DFT (r2SCAN) run on a P vacancy with added H near the interface of Al2O3 on In-terminated InP(001), 2.0 Å into the InP from interface 1, the upper cation-terminated (001) face of InP against Al2O3 (remark: one site in one model; includes a wider rearrangement of the stack; not checked against measurements) finished: H trapping energy relative to the H interstitial 9.1 Å into InP (positive = bound), EF at the gap center of InP = 0.77 eV, H trapping energy relative to the H interstitial 9.1 Å into InP (positive = bound), EF = EC of InP = 1.60 eV